DFT results

At the GGA-PBEsol level, the (11-21)-twin boundary in WC-prototype MoP (remark: not checked against measurements) shows an interfacial energy of the grain boundary of 1.013 J/m2.